DFT results

## monoclinic SbAs3O6 (space group P2_1, #4)
HSE results
calculated E_g (direct): 5.20 eV
calculated band gap including spin-orbit coupling: 4.90 eV
density ρ: 3.85 g/cc
energy relative to competing phases: 15 meV atom⁻¹

## Sc2Tc3Ni (space group R-3m), spin-orbit: if heavy
linear response in r²SCAN results
λ_ep: 0.55

## monoclinic CdV2O6 (space group C2/m, #12)
Meep, on r²SCAN+U with the gap of HSE06 results
extinction ratio of the wire-grid polariser at a wavelength of 193 nm: 37.2 dB
wire grid polarizer transmission (193 nm): 25 %

## trigonal ordered TaGe0.25Si1.75 (space group P3_212, #153)
r²SCAN, from the Fermi surface results
average Drude plasma frequency: 3.25 eV

## tetragonal Mg3Ta5Au4 (space group P4/mmm, #123)
GGA-PBEsol results
total magnetic moment per atom: 0.00 μ_B/atom

## cubic Pb2TiGeO6 (space group Fm-3m, #225)
HSE results
calculated bandgap energy: 3.47 eV

## tetragonal Ba4PtBi2 (101) (space group I-42d, #122)
r²SCAN+rVV10 results
remark: may be polar
surface energy per unit area: 0.62 J/m2

## tetragonal Al2SeO6 (space group P4_2/mnm, #136)
r²SCAN results
calculated bandgap energy: 2.17 eV

## trigonal Pt2Cu (space group P-3m1, #164)
optB86b-vdW results
density ρ: 17.57 g/cc
energy relative to competing phases: 30 meV atom⁻¹
electronic density of states at the Fermi level N(E_F): 1.06 per eV per atom

## Ba2Pd (space group P42/mnm), (110) surface
r²SCAN results
surface energy per unit area: 0.44 J/m2

## triclinic TlNbI3Br2Cl (space group P1, #1), wavelength: 2090
at 2090 nm, r²SCAN carried to HSE06's gap by Miller's rule results
highest phase-matchable effective SHG coefficient at 2090 nm: 92.38 pm/V
phase-matched figure of merit d_eff²/n³ at 2090 nm: 469.72 pm²/V²
powder SHG coefficient at 2090 nm: 93.69 pm/V
d_max at 2090 nm for E(2ω) ∥ E(ω): 135.67 pm/V

## orthorhombic BeSiN2
TASK results
calculated offset of the lowest direct gap above the band gap from the TASK meta-GGA: 0.16 eV

## trigonal Na2LaO2 (space group P-3m1, #164)
r²SCAN+rVV10 results
shear modulus G: 15 GPa
tensile modulus: 40 GPa

## orthorhombic ZnTiO3 (space group Ima2, #46)
r²SCAN results
atomic volume: 11.1 Å³ per atom

## orthorhombic ZnInVO4F2 (space group Pna2_1, #33)
r²SCAN results
total magnetic moment per atom: 0.00 μ_B/atom

## tetragonal DyAgSe2 (space group I4_1md, #109)
r²SCAN+rVV10 results
atomic volume: 24.1 Å³ per atom